Calculated properties

## monoclinic SnGe2Se3 in Cm, monoclinic, +1.6% (001) biaxial strain
SevenNet-0 (machine-learned potential) results
volume per atom: 26.3 A^3/atom